Relaxed structures from a DFT study of a vacancy of O in SnO2 (P42/mnm)

They can include metastable forms and reference structures, such as a clean host or a free molecule. Learned potentials proposed many of the starting structures, and made any amorphous part.

A periodic cell (O79Sn40), relaxed in HSE06:
119
Lattice="9.5191 -4.7596 -6.4013 -4.7596 -9.5191 6.4013 -9.5191 4.7596 -6.4013" pbc="T T T"
O 0.925 -0.92 -11.202
O 1.489 -3.314 -9.617
O -1.465 -1.448 -9.599
Sn -0.001 -0.001 -9.603
O -3.3 1.46 -9.601
O -3.837 -5.68 -8.007
O -0.906 -3.857 -8.036
O 3.844 -3.837 -8.002
Sn -2.369 -2.394 -8.007
Sn 2.381 -2.384 -8.003
O -3.838 -0.931 -7.996
O 0.92 -0.93 -8.006
O -5.675 0.923 -8.001
O -3.302 -8.061 -6.401
O -1.462 -6.217 -6.403
O 3.308 -6.218 -6.401
Sn -4.754 -4.764 -6.402
Sn -0.004 -4.759 -6.409
Sn 4.764 -4.76 -6.404
O -3.295 -3.311 -6.404
O 1.456 -3.304 -6.404
O 6.219 -3.299 -6.402
O -1.455 -1.471 -6.404
O -6.246 -1.428 -6.392
Sn -4.748 0.006 -6.402
Sn -0.005 -0.01 -6.403
O -8.03 1.446 -6.386
O -3.294 1.461 -6.402
O -5.681 -8.596 -4.801
O -0.918 -8.597 -4.801
O 3.833 -8.594 -4.801
Sn -7.139 -7.14 -4.801
Sn -2.377 -7.142 -4.801
Sn 2.379 -7.131 -4.801
Sn 7.129 -7.129 -4.801
O -3.838 -5.682 -4.801
O 0.919 -5.68 -4.801
O 5.682 -5.674 -4.801
O -5.681 -3.831 -4.801
O -0.922 -3.841 -4.801
O 3.839 -3.84 -4.801
Sn -7.131 -2.387 -4.801
Sn -2.379 -2.387 -4.801
Sn 2.376 -2.389 -4.801
O -3.839 -0.932 -4.801
O 0.921 -0.927 -4.801
O -5.664 0.929 -4.801
Sn -7.118 2.398 -4.801
O -1.448 -10.971 -3.195
Sn 0.007 -9.516 -3.2
Sn 4.756 -9.513 -3.201
O -3.302 -8.061 -3.201
O 1.463 -8.063 -3.203
O 6.204 -8.055 -3.198
O -6.214 -6.216 -3.203
O -1.462 -6.217 -3.199
O 3.308 -6.218 -3.201
Sn -9.529 -4.765 -3.202
Sn -4.754 -4.764 -3.2
Sn -0.004 -4.759 -3.193
Sn 4.763 -4.76 -3.198
O -8.091 -3.271 -3.21
O -3.295 -3.311 -3.198
O 1.456 -3.304 -3.198
O -10.971 -1.488 -3.215
O -1.455 -1.471 -3.199
O -6.245 -1.429 -3.21
Sn -9.488 -0.034 -3.241
Sn -4.748 0.006 -3.201
Sn -0.005 -0.01 -3.199
O -3.294 1.461 -3.2
Sn 2.385 -11.897 -1.599
O 0.932 -10.432 -1.595
O -5.681 -8.598 -1.6
O -0.921 -8.6 -1.601
O 3.831 -8.595 -1.59
Sn -7.135 -7.137 -1.602
Sn -2.381 -7.143 -1.6
Sn 2.38 -7.136 -1.605
O -8.588 -5.673 -1.606
O -3.837 -5.68 -1.596
O 0.929 -5.691 -1.61
O -0.906 -3.857 -1.566
O -10.44 -3.84 -1.6
O -5.688 -3.835 -1.611
Sn -11.9 -2.384 -1.601
Sn -7.14 -2.377 -1.596
Sn -2.369 -2.394 -1.595
Sn 2.381 -2.384 -1.599
O -8.59 -0.931 -1.591
O -3.838 -0.931 -1.606
O 0.92 -0.929 -1.596
O -1.459 -10.984 0
O 3.305 -10.975 0.002
Sn -0.009 -9.525 0.001
O -3.312 -8.071 -0.005
O 1.429 -8.03 0.01
O -10.967 -6.211 -0.005
O -6.216 -6.214 -0.002
O -1.451 -6.248 0.014
Sn -9.512 -4.756 -0.001
Sn -4.763 -4.754 0
Sn 0.031 -4.793 0.04
O -8.056 -3.303 0.002
O -3.315 -3.295 -0.003
O -1.464 -1.448 -0.004
Sn -0.001 -0.001 0
O 0.929 -10.434 1.6
O -5.685 -8.604 1.6
O -0.933 -8.609 1.6
Sn -2.404 -7.158 1.6
Sn -7.133 -7.136 1.6
O -8.595 -5.683 1.6
O -3.844 -5.682 1.6
O -0.941 -3.821 1.6
O -1.459 -10.984 3.2
O -3.312 -8.071 3.205
O -6.216 -6.213 3.202
O -5.681 -8.598 4.8

A periodic cell (O79Sn40, charge +2), relaxed in HSE06:
119
Lattice="9.5191 -4.7596 -6.4013 -4.7596 -9.5191 6.4013 -9.5191 4.7596 -6.4013" pbc="T T T"
O 0.925 -0.898 -11.202
O 1.427 -3.278 -9.6
O -1.474 -1.439 -9.596
Sn -0.003 0.002 -9.6
O -3.286 1.468 -9.593
O -3.777 -5.736 -8.113
O -0.974 -3.828 -7.966
O 3.818 -3.85 -8.018
Sn -2.413 -2.352 -8.003
Sn 2.373 -2.376 -8.004
O -3.865 -0.915 -7.996
O 0.921 -0.911 -8.004
O -5.701 0.91 -7.985
Sn -4.624 -4.894 -6.559
O -3.318 -8.018 -6.398
O -1.497 -6.197 -6.398
O 3.296 -6.22 -6.414
Sn 0.003 -4.763 -6.402
Sn 4.742 -4.742 -6.406
O -3.386 -3.299 -6.377
O 1.45 -3.307 -6.407
O 6.233 -3.292 -6.411
O -1.485 -1.46 -6.407
Sn -4.755 0.011 -6.391
Sn 0.001 -0.004 -6.401
O -8.093 1.481 -6.403
O -3.301 1.464 -6.398
O -6.188 -1.525 -6.345
O -5.671 -8.579 -4.801
O -0.896 -8.604 -4.801
O 3.827 -8.581 -4.801
Sn -7.134 -7.157 -4.801
Sn -2.347 -7.169 -4.801
Sn 2.371 -7.129 -4.801
Sn 7.11 -7.098 -4.801
O 0.904 -5.693 -4.801
O 5.663 -5.653 -4.801
O -3.926 -5.586 -4.801
O -0.942 -3.848 -4.801
O 3.829 -3.83 -4.801
Sn -2.375 -2.378 -4.801
Sn 2.364 -2.383 -4.801
Sn -7.337 -2.186 -4.801
O -3.833 -0.919 -4.801
O 0.896 -0.946 -4.801
O -8.692 -0.801 -4.801
O -5.717 0.899 -4.801
Sn -7.151 2.39 -4.801
O -7.984 -3.344 -3.259
O -6.189 -1.525 -3.257
O -1.453 -10.978 -3.202
Sn 0.027 -9.543 -3.203
Sn 4.755 -9.509 -3.241
O 1.472 -8.068 -3.188
O -3.318 -8.018 -3.204
O 6.198 -8.043 -3.198
O -6.202 -6.156 -3.222
O -1.497 -6.197 -3.204
O 3.296 -6.22 -3.188
Sn -9.507 -4.792 -3.211
Sn 0.003 -4.763 -3.201
Sn 4.743 -4.742 -3.196
O -3.386 -3.299 -3.225
O 1.45 -3.307 -3.195
O -10.954 -1.468 -3.208
O -1.485 -1.46 -3.196
Sn -4.755 0.011 -3.211
Sn 0.001 -0.004 -3.202
Sn -9.595 0.076 -3.176
O -3.301 1.464 -3.204
Sn -4.624 -4.895 -3.043
Sn 2.387 -11.898 -1.609
O 0.945 -10.441 -1.59
O -5.668 -8.576 -1.6
O -0.871 -8.607 -1.597
O 3.864 -8.627 -1.591
Sn -2.325 -7.192 -1.579
Sn -7.133 -7.138 -1.592
Sn 2.388 -7.148 -1.591
O -8.574 -5.681 -1.611
O 0.907 -5.684 -1.571
O -5.655 -3.867 -1.61
O -10.39 -3.847 -1.605
O -0.974 -3.828 -1.637
Sn -11.844 -2.433 -1.622
Sn -7.131 -2.388 -1.61
Sn -2.413 -2.352 -1.599
Sn 2.373 -2.376 -1.598
O -8.612 -0.924 -1.63
O -3.865 -0.915 -1.606
O 0.921 -0.911 -1.598
O -3.777 -5.736 -1.489
O -1.46 -10.984 0.001
O 3.317 -10.915 0.021
Sn 0.012 -9.552 0.011
O -3.264 -8.099 0.011
O -10.972 -6.218 0.001
O -6.211 -6.212 0.001
O -1.435 -6.228 0.007
Sn -9.492 -4.784 0.002
Sn -4.765 -4.75 0.041
Sn -0.076 -4.684 -0.025
O -8.047 -3.308 -0.013
O -3.322 -3.284 -0.003
O -1.474 -1.439 -0.007
Sn -0.003 0.002 -0.002
O 1.535 -8.103 0.058
O 0.938 -10.468 1.6
O -5.673 -8.601 1.6
O -0.873 -8.589 1.6
Sn -7.126 -7.148 1.6
Sn -2.367 -7.149 1.6
O -8.578 -5.689 1.6
O -3.829 -5.685 1.6
O -0.978 -3.797 1.6
O -1.46 -10.984 3.2
O -3.264 -8.099 3.19
O -6.211 -6.212 3.199
O -5.668 -8.576 4.8

A periodic cell (O79Sn40, charge +1, net moment 1 μB), relaxed in HSE06:
119
Lattice="9.5191 -4.7596 -6.4013 -4.7596 -9.5191 6.4013 -9.5191 4.7596 -6.4013" pbc="T T T"
O 0.921 -0.912 -11.203
O 1.438 -3.292 -9.603
O -1.468 -1.449 -9.599
Sn -0.002 0 -9.601
O -3.302 1.457 -9.594
O -3.817 -5.7 -8.037
O -0.95 -3.832 -7.98
O 3.82 -3.85 -8.014
Sn -2.397 -2.363 -8.003
Sn 2.372 -2.38 -8.004
O -3.855 -0.919 -7.999
O 0.92 -0.918 -8.002
O -5.699 0.91 -7.99
Sn -4.704 -4.817 -6.468
O -3.306 -8.049 -6.402
O -1.468 -6.214 -6.402
O 3.294 -6.219 -6.407
Sn 0.003 -4.767 -6.401
Sn 4.744 -4.753 -6.405
O -3.345 -3.285 -6.382
O 1.452 -3.308 -6.405
O 6.217 -3.302 -6.41
O -6.19 -1.509 -6.368
O -1.468 -1.453 -6.407
Sn -4.754 0.008 -6.396
O -8.081 1.468 -6.401
O -3.303 1.464 -6.4
O -5.679 -8.591 -4.801
O -0.911 -8.606 -4.801
O 3.833 -8.592 -4.801
Sn -7.151 -7.161 -4.801
Sn -2.361 -7.16 -4.801
Sn 2.374 -7.14 -4.801
Sn 7.12 -7.117 -4.801
O -3.859 -5.657 -4.801
O 0.915 -5.69 -4.801
O 5.667 -5.669 -4.801
O -0.929 -3.844 -4.801
O 3.83 -3.834 -4.801
Sn -2.365 -2.369 -4.801
Sn 2.367 -2.384 -4.801
Sn -7.261 -2.263 -4.802
O -8.654 -0.862 -4.801
O -3.83 -0.914 -4.801
O 0.91 -0.931 -4.801
O -5.707 0.904 -4.802
Sn -7.148 2.385 -4.801
O -1.457 -10.981 -3.201
Sn 0.01 -9.533 -3.201
Sn 4.759 -9.516 -3.219
O 1.46 -8.065 -3.195
O 6.209 -8.054 -3.199
O -3.306 -8.049 -3.2
O -6.228 -6.186 -3.22
O -1.468 -6.214 -3.2
O 3.294 -6.219 -3.196
Sn -9.52 -4.782 -3.206
Sn 0.003 -4.767 -3.201
Sn 4.744 -4.753 -3.198
O -8.011 -3.339 -3.236
O -3.345 -3.284 -3.22
O 1.452 -3.308 -3.197
O -10.973 -1.457 -3.203
O -6.19 -1.509 -3.235
O -1.468 -1.453 -3.196
Sn -9.566 0.044 -3.186
Sn -4.754 0.007 -3.207
O -3.303 1.464 -3.203
Sn -4.704 -4.817 -3.135
Sn 2.381 -11.899 -1.605
O 0.929 -10.442 -1.595
O -5.675 -8.584 -1.602
O -0.897 -8.6 -1.595
O 3.844 -8.607 -1.604
Sn -2.358 -7.162 -1.593
Sn -7.138 -7.139 -1.597
Sn 2.382 -7.147 -1.599
O -8.59 -5.683 -1.606
O -3.817 -5.7 -1.566
O 0.916 -5.685 -1.578
O -10.416 -3.84 -1.607
O -5.675 -3.848 -1.598
O -0.95 -3.832 -1.623
Sn -11.877 -2.402 -1.609
Sn -7.137 -2.387 -1.603
Sn -2.397 -2.363 -1.6
Sn 2.372 -2.38 -1.599
O -8.603 -0.925 -1.623
O -3.855 -0.919 -1.604
O 0.92 -0.918 -1.6
O -1.465 -10.984 0
O 3.291 -10.946 0.018
Sn -4.758 -9.517 -0.001
Sn -0.001 -9.541 0.005
O -3.286 -8.074 0.004
O 1.508 -8.098 0.034
O -10.977 -6.221 -0.001
O -6.214 -6.215 -0.001
O -1.454 -6.217 0.002
Sn -9.509 -4.773 0
Sn -4.76 -4.757 0.018
Sn -0.047 -4.715 -0.015
O -8.059 -3.306 -0.006
O -3.311 -3.294 -0.003
O -1.468 -1.449 -0.004
Sn -0.002 0 -0.001
O 0.918 -10.461 1.6
O -5.678 -8.597 1.6
O -0.897 -8.589 1.6
Sn -7.131 -7.14 1.6
Sn -2.374 -7.142 1.6
O -8.589 -5.685 1.6
O -3.834 -5.683 1.6
O -0.953 -3.815 1.6
O -1.465 -10.984 3.2
Sn -4.758 -9.517 3.201
O -3.286 -8.074 3.196
O -6.214 -6.215 3.201
O -5.675 -8.584 4.802

A periodic cell (O79Sn40), relaxed in HSE06:
119
Lattice="9.5191 -4.7596 -6.4013 -4.7596 -9.5191 6.4013 -9.5191 4.7596 -6.4013" pbc="T T T"
O 0.953 -0.894 -11.213
O 1.451 -3.301 -9.608
O -1.453 -1.451 -9.614
O -3.29 1.448 -9.609
O -3.866 -5.687 -7.989
O -0.913 -3.823 -8.006
O 3.843 -3.839 -8.004
Sn -2.372 -2.376 -8.002
Sn 2.382 -2.384 -8.006
O -3.831 -0.923 -8.004
O 0.924 -0.928 -8.002
O -5.676 0.914 -8.003
O -1.438 -6.197 -6.402
O 3.305 -6.218 -6.402
Sn 4.761 -4.76 -6.402
Sn -4.775 -4.735 -6.402
Sn 0.013 -4.749 -6.402
O -3.3 -3.295 -6.402
O 1.468 -3.302 -6.402
O 6.227 -3.309 -6.402
O -6.222 -1.455 -6.402
O -1.452 -1.453 -6.402
Sn -4.754 -0.007 -6.402
O -8.069 1.459 -6.402
O -3.301 1.455 -6.402
O -5.648 -8.568 -4.812
O -0.931 -8.628 -4.817
O 3.84 -8.597 -4.802
Sn -2.411 -7.17 -4.843
Sn -7.143 -7.13 -4.803
Sn 2.381 -7.138 -4.802
Sn 7.136 -7.146 -4.801
O -3.866 -5.688 -4.816
O 0.934 -5.674 -4.798
O 5.685 -5.685 -4.804
O -5.69 -3.828 -4.797
O -0.913 -3.824 -4.799
O 3.843 -3.839 -4.801
Sn -7.147 -2.375 -4.8
Sn -2.372 -2.376 -4.802
Sn 2.382 -2.384 -4.799
O -8.608 -0.925 -4.8
O -3.831 -0.923 -4.8
O 0.924 -0.928 -4.802
O -5.676 0.914 -4.801
Sn -7.131 2.368 -4.802
O -1.455 -10.983 -3.202
Sn -4.754 -9.519 -3.197
Sn -0.002 -9.52 -3.203
Sn 4.758 -9.518 -3.201
O -3.309 -8.068 -3.192
O 1.452 -8.059 -3.205
O 6.221 -8.062 -3.196
O -6.218 -6.218 -3.201
O -1.475 -6.233 -3.236
O 3.304 -6.218 -3.201
Sn -9.521 -4.761 -3.2
Sn -4.761 -4.759 -3.202
Sn -0.012 -4.771 -3.207
Sn 4.764 -4.765 -3.203
O -8.067 -3.3 -3.198
O -3.298 -3.302 -3.207
O 1.451 -3.301 -3.196
O -10.994 -1.474 -3.167
O -6.215 -1.458 -3.202
O -1.453 -1.451 -3.19
Sn -9.531 -0.011 -3.196
Sn -4.755 -0.005 -3.2
O -3.291 1.448 -3.196
Sn 2.376 -11.889 -1.6
O 0.917 -10.44 -1.601
O -5.681 -8.602 -1.599
O -0.922 -8.595 -1.604
O 3.83 -8.587 -1.606
Sn -7.134 -7.147 -1.602
Sn -2.377 -7.135 -1.609
Sn 2.372 -7.135 -1.603
O -8.589 -5.691 -1.607
O -3.835 -5.677 -1.602
O 0.911 -5.684 -1.603
O -10.451 -3.869 -1.586
O -5.679 -3.837 -1.601
O -0.929 -3.844 -1.604
Sn -11.93 -2.41 -1.56
Sn -7.138 -2.379 -1.601
Sn -2.383 -2.386 -1.602
Sn 2.388 -2.391 -1.601
O -8.585 -0.915 -1.605
O -3.834 -0.925 -1.599
O 0.954 -0.894 -1.591
O -1.458 -10.978 -0.001
O 3.292 -10.966 -0.001
Sn -4.749 -9.518 -0.001
Sn -0.007 -9.515 -0.001
O -3.298 -8.058 -0.001
O 1.455 -8.06 -0.001
O -10.968 -6.235 -0.001
O -6.215 -6.221 -0.001
O -1.459 -6.218 -0.001
Sn -9.498 -4.781 -0.001
Sn -4.76 -4.762 -0.001
Sn -0.005 -4.761 -0.001
O -8.057 -3.305 -0.001
O -3.3 -3.301 -0.001
O -1.45 -1.459 -0.001
Sn -0.007 -0.01 -0.001
O 0.917 -10.44 1.599
O -5.681 -8.603 1.598
O -0.922 -8.595 1.602
Sn -7.134 -7.147 1.6
Sn -2.377 -7.135 1.607
O -8.589 -5.691 1.605
O -3.835 -5.677 1.601
O -0.929 -3.844 1.602
O -1.455 -10.984 3.2
Sn -4.754 -9.519 3.195
O -3.309 -8.068 3.191
O -6.217 -6.219 3.2
O -5.649 -8.569 4.81
